{"formula": "MoCu2", "sg": "I4/mmm", "xc": "DFT-PBEsol", "elastic constant C13 [GPa]": 179.2, "elastic constant C33 [GPa]": 234.6, "elastic constant C44 [GPa]": 128.7, "Drude plasma energy (mean over directions) [eV]": 7.077, "Drude plasma energy (in the basal plane) [eV]": 7.910, "Drude plasma energy (along c) [eV]": 5.011}
{"formula": "Cd3HgBe2Te6", "sg": "P3m1", "xc": "DFT-PBEsol", "elastic constant C13 [GPa]": 31.41, "elastic constant C33 [GPa]": 90.36, "elastic constant C44 [GPa]": 15.75, "Poisson's ratio (Hill average)": 0.330, "longitudinal speed of sound in a polycrystal [km/s]": 3.344, "transverse speed of sound in a polycrystal [km/s]": 1.686}
{"formula": "LiAlTe2", "sg": "P-3m1", "xc": "DFT-PBEsol", "elastic constant C13 [GPa]": 18.55, "elastic constant C33 [GPa]": 58.29, "elastic constant C44 [GPa]": 18.21, "Poisson's ratio (Hill average)": 0.260, "longitudinal speed of sound in a polycrystal [km/s]": 3.757, "transverse speed of sound in a polycrystal [km/s]": 2.140}
{"formula": "MgNi2In", "sg": "P4/mmm", "xc": "DFT-HSE06", "elastic constant C13 [GPa]": 104.8, "elastic constant C33 [GPa]": 142.1, "elastic constant C44 [GPa]": 76.78, "Poisson's ratio (Hill average)": 0.337, "longitudinal speed of sound in a polycrystal [km/s]": 4.821, "transverse speed of sound in a polycrystal [km/s]": 2.390}